Computed values

Calculations on a Cd substitutional (Cd_C) in cubic diamond (C) (charge +1, 3 unpaired electrons) with r²SCAN yield a Cd off-site displacement Δr of 0.00 Å. With r²SCAN, we obtain for Cd on Si's site in 3C-SiC (F-43m) (charge +1, 3 unpaired electrons) a Cd off-site displacement Δr of 0.01 Å.